DFT results

r²SCAN predicts that CeCo4Ga (space group P-6m2) has an enthalpy of formation of -0.12 eV/atom. r²SCAN predicts that Li3BeBrF4 (space group R3m) has a ρ of 2.46 g cm⁻³, an energy above the convex hull of competing phases of 69 meV atom⁻¹ and a cohesive energy (E_coh) of 4.38 eV/atom. r2SCAN+rVV10 gives Rb3Sb7 (space group R3) a calculated E_gap of 1.26 eV. PBEsol+DMFT at 600 K, paramagnetic predicts that o-lithium manganese(III) oxide (double counting: following, kelvin: 600) has a band gap of the paramagnetic state from DMFT of 1.8 eV, a largest long-lived local moment of the paramagnet along a single axis from dynamical mean-field theory of 3.9 μB and a maximum root-mean-square z component of the instantaneous local moment in DMFT of 3.96 μB. GGA-PBE gives KLaGeSe4 (space group P21) an enthalpy of formation of -1.20 eV/atom. r2SCAN+rVV10 predicts that CsNaCoI4 (space group P2_1) has a largest atom-resolved magnetic moment of 2.44 μB, a saturation magnetization of 0.00 T and a FM stabilisation energy against the most favourable competing order of -4 meV per magnetic atom. r2SCAN+rVV10 predicts that Au2TcCl6 (space group P-1) has a calculated smallest direct band-gap energy Eg,dir of 0.87 eV. PBEsol+DMFT at 600 K, paramagnetic gives NaCoSeCl (space group P4/nmm) (double counting: following, kelvin: 600) a band gap of the paramagnetic state from DMFT of 0.0 eV, a m*/m_DFT from DMFT of 1.8, a Sommerfeld coefficient γ per formula unit from DMFT of 16.1 mJ/(mol K²), a largest long-lived local moment of the paramagnet along a single axis from dynamical mean-field theory of 0.6 μB and a maximum root-mean-square z component of the instantaneous local moment in DMFT of 1.67 μB.